## NH2/NH-terminated β-Si3N4(10-10) (4.5 NH2/nm², 4.5 NH/nm²), etch step (*N)3SiF + HF(g) → (*N)2SiF2 + *NH (HF breaking the Si-N back bond), simulation cell of 1.32 nm²
r2SCAN+rVV10 results
remark: charges from the smooth valence density
total Bader charge of the atoms that came from the gas (at the transition state): -0.21 e
total Bader charge of the atoms that came from the gas (with the products adsorbed): -0.41 e